{"formula": "V_O–2H complex near the interface of a-La₂O₃ on a-SiO₂", "case": "depth in a-La₂O₃ = 1.8 Å, relative to interface 1", "xc": "HSE", "remark": "one site in one model; the passivant doesn't stay bonded at the defect; the defect moves or rebonds away from this site; includes a wider rearrangement of the stack; an unsure charge correction; its depth differs with its charge; this method missed its lab check", "transition level above valence band of amorphous La2O3 (+4/+2) [eV]": 2.90}